| crystal | case | theory | remark | result |
|---|---|---|---|---|
| the reaction CH3CH2CH2CH2* → CH3CH2CH2CH* + H* on Rh(111) | - | optB88-vdW//rev-vdW-DF2 | not checked against measurements | reaction energy for separately adsorbed reactants and products -0.14 eV |
| hydroxylated (101) surface of α-cristobalite SiO2, 4.9 OH nm⁻², all single silanols | reaction O-SiH(NMe2)2* + H2O → O-SiH(NMe2)(OH)* + HNMe2 (co-reactant's ligand exchange; following O-H* + SiH(NMe2)3 → O-SiH(NMe2)2* + HNMe2; the grafted Si is bonded to one O of the surface), 1.63 nm² cell | RPBE//r2SCAN+rVV10 | not checked against measurements; other bonds change too | reaction energy from separated reactants to separated products -0.69 eV |
| Mo(NH3)F6* decomposition to Mo(NH2)F6* + H* over Mo/N-terminated β-Mo2N(001) | - | r2SCAN+rVV10//rev-vdW-DF2 | this method puts whole depositions too far uphill; may include the slab's own magnetism | reaction energy for separately adsorbed reactants and products 0.47 eV |
| Si(100)-(2×1) passivated with one H per dimer atom (two per dimer) | etch step (*Si)SiH3 + H(g) → *Si• + SiH4(g) (H• breaking the last Si-Si back bond; once the site has reacted with 2 H2), 1.18 nm² cell | HSE06-D3(BJ)//r2SCAN+rVV10 with a ωB97M-V cluster correction | not checked against measurements | energy of the adsorbed products relative to the separated reactants, before desorption -1.62 eV |
| clean Mo(110) surface | reaction MoO2Cl2 → MoOCl2* + O* at a full inhibitor layer of phenol (bound by phenol → C6H5O* + ½ H2; 2.6 per nm²), 1.54 nm² cell | r2SCAN+rVV10 | not checked against measurements | reaction energy with the products still adsorbed, referenced to the separated reactants -1.57 eV |
| the reaction AlH3I* → AlH3* + I* on Cu(111) | - | optB88-vdW//rev-vdW-DF2 | this method puts whole depositions too far uphill; a bond is so stretched that an adsorbate may be little more than its pieces | reaction energy for separately adsorbed reactants and products -0.17 eV |
| SiBr3Cl* → SiBr3* + Cl* on C49 TiSi2(021) (Si-terminated, a < c < b setting) | - | RPBE//rev-vdW-DF2 | not checked against measurements | reaction energy for separately adsorbed reactants and products -0.68 eV |
| SiCl(CH3)2* fragmentation step giving SiClCH3* + CH3* on an Ru(0001) slab | - | rev-vdW-DF2 | not checked against measurements | reaction energy for separately adsorbed reactants and products -0.49 eV |